Simulation summary

wurtzite GaN in #186, lithium-for-gallium substitution, charge +1, spin 3/2, about Cs symmetry, nucleus: Ga with 4 N at 1.93 to 1.96 Å, 1.96 Å from the atom with the most spin, mean of 2 alike by DD-PBE0 on HSE06 geometries (remark: a lower, rearranged state exists; the ground state is unsure) -> quadrupole coupling eQVzz/h of ⁶⁹Ga 13.4 MHz, net spin on the atom (in its Voronoi cell) -0.005 electrons